Simulation summary

r2SCAN+U run on manganese(III) arsenate [Cmmm] finished: maximum spin moment within an atomic sphere = 3.27 Bohr magnetons
r2SCAN+rVV10 run on BaMnBiF [P4/nmm] finished: maximum spin moment within an atomic sphere = 4.27 Bohr magnetons